[PET-OMAD-S (machine-learned potential)] TiNbAl2 (space group P4/mmm): mean atomic volume = 16.1 Å³/atom
[r2SCAN-L] tetragonal MgVO2 (space group #141): maximum site-projected spin moment = 2.452 μ_B
[SevenNet-0 (machine-learned potential)] tetragonal ordered YbSb2O4Br0.5Cl0.5 (space group #139): mean atomic volume = 15.8 Å³/atom
[MACE-MPA-0 (machine-learned potential)] orthorhombic Ni6Co4CuAl (space group #44): formation energy = -0.08 eV per atom
[HISS] (110)-oriented tetragonal Al2CS surface (space group #122), 5.3-Å-thick slab: computed E_g (direct) = 2.061 eV
[r2SCAN meta-GGA] (010)-oriented monoclinic PdAu6In2 surface (space group #12), 6.2-Å-thick slab: surface energy γ = 1.01 J/m^2
[r2SCAN+SOC] (110)-oriented orthorhombic V2Rh3 surface (space group #71), 8.6-Å-thick slab: WF = 4.79 eV
[DFT-LDA] (10-10)-oriented hexagonal Zr3Ti3SiAs2 surface (space group #189), 12.0-Å-thick slab (remark: doubtful: it includes the strain energy of another functional's geometry): surface energy γ = 2.18 J/m^2